| Compound | Method | Remark | Highest occupied level relative to the bulk valence band maximum [eV] | Lowest unoccupied level relative to the bulk conduction band minimum [eV] |
|---|---|---|---|---|
| Σ59 (7-13)[11-2] symmetric tilt grain boundary in diamond-cubic Si | r²SCAN | from thin grains and few k-points, so it can be tenths of an eV off | -0.01 | 0.19 |